DFT results

periclase (MgO) (+1.5% uniaxial strain along [111]) was studied in PBEsol+D3(BJ), where its calculated band gap equals 4.52 eV. Experiment gives unstrained MgO (Fm-3m) a band gap of 7.7 eV (direct, optical).

hexagonal CsHfBr$_{3}$ in P6$_{3}$/mmc, No. 194 was studied in PBEsol, where its density of states within about 0.2 eV of the Fermi level equals 0.445 states/eV per atom.

Ga4AlP5 in Cm (-1% biaxial strain in the (001) plane) was studied in PBE, where its volume equals 20.6 Å³ per atom.

trigonal GeTi$_{3}$O$_{8}$ in P312, No. 149 (-3% uniaxial strain along [0001]) was studied in r2SCAN (remark: without LO-TO splitting), where its highest zone-center phonon equals 1060 cm⁻¹.